Simulation summary

BaSrCu2Si2 in P-3m1, (11-20) surface, 6.1 Å film by GGA-PBEsol → surface energy 0.96 J m-2
Cd2HgSe3 in R3, rhombohedral, neutral V_{Cd} center (site 2 of 2), 24-atom simulation cell by LDA (remark: doubtful: the moment doesn't fit the electron count, so bands are partly filled on this k-mesh) → calculated E_gap (HOMO-LUMO) 0.000 eV
stannite Ag2CdSe4Sn, Bi_{Se} center, on 1 of 20 sublattice sites by PET-OMat-S+D3(BJ) (machine-learned potential) → substitution energy E_sub 1.36 eV
VCr2Mn in F-43m, neutral Cr vacancy (next to 4 Cr and 4 V), 32-atom cell, from the pure elements by GGA-PBEsol → formation enthalpy 2.14 eV
ordered Mg0.5Zn0.5O in Pna2_1, orthorhombic, (100) facet, slab thickness = 14.1 Å by BEEF-vdW → E_vac − E_VBM 5.81 eV
AlCr6P in Pm-3, cubic, Se_{P} center, on 1 of 4 sublattice sites by r²SCAN → N(E) within ~0.4 eV of EF 0.684 states/eV per atom
GaLa2Ni2 in Cmmm, orthorhombic, neutral Ni_{Ga} center, 30-atom simulation cell by r²SCAN → maximum host-atom displacement Δr_max 0.080 Å
FH2K2Rb in I4/mmm, tetragonal, neutral V_{H} center, 30-atom simulation cell by LDA → total spin moment per cell 1 Bohr magnetons, largest atomic spin magnetic moment 0.126 Bohr magnetons
Ga8S3Se4Te in P3m1, trigonal, neutral Ga_{Se} center (site 2 of 4), 48-atom supercell, referenced to the pure elements by mBEEF (remark: doubtful: it includes the strain energy of another functional's geometry) → formation enthalpy 3.22 eV
C3Ta2Y2 in C2/m, monoclinic, (001) facet, slab thickness = 5.4 Å by HSE12s → calculated Eg 0.00 eV
Ca4IrPt in C2/c, monoclinic by r²SCAN → lattice constant a 9.147 Å, b-axis lattice constant 13.28 Å, c-axis lattice parameter 6.327 Å, mass per unit volume 5.652 g/cc, mean nearest-neighbour distance 2.915 Å, lattice angle β of the conventional cell 123.1 °
BaIr8P4 in I4/m, tetragonal, (110) facet, slab thickness = 7.3 Å by HSE → N(E) within ~0.2 eV of EF 0.266 states/eV per atom
BaPd6Sb4 in P-6m2, hexagonal, Bi_{Sb} center (9-fold site), on 1 of 12 sublattice sites by r2SCAN+rVV10 → substitution energy E_sub 0.63 eV
W2Co3CuNi2 in C2 by LDA (remark: doubtful: it includes the strain energy of another functional's geometry) → ΔHf -0.02 eV atom⁻¹
AgAl3As2Te2 in P-4m2, Se substituting for Te, 1 in 8 by LDA (remark: doubtful: it includes the strain energy of another functional's geometry) → substitution energy E_sub -0.57 eV
Al2Ru3Ti in Cmmm, orthorhombic by r²SCAN → volume 13.6 A^3/atom
MnPb2Zr6 in P-62m, hexagonal by GGA-PBEsol → volume 21.4 A^3/atom
Au2S4SnSr in I222, orthorhombic by HSE → ΔHf -0.77 eV atom⁻¹
BCaNRu in P4/nmm, tetragonal, (100) facet, slab thickness = 7.1 Å by r²SCAN → N(E) within ~0.2 eV of EF 0.569 states/eV per atom
Nb7O9Sr in P4/mmm, tetragonal, neutral V_{Nb} center (site 1 of 3), 34-atom simulation cell by r²SCAN → N(E) within ~0.4 eV of EF 0.191 states/eV per atom
FeGa2Y8 in C2/m, monoclinic by r²SCAN → ΔHf -0.19 eV atom⁻¹
CoFe2Ni2 in R-3m, rhombohedral, (10-11) facet, slab thickness = 8.6 Å by GGA-PBEsol → work function φ 4.74 eV
Pt2ScSrZn in I-4m2, tetragonal, (100) facet, slab thickness = 4.2 Å by HSE (remark: doubtful: it includes the strain energy of another functional's geometry) → surface energy 1.06 J m-2
Co2Mn3 in C2/c, monoclinic by HSE → calculated Eg 0.00 eV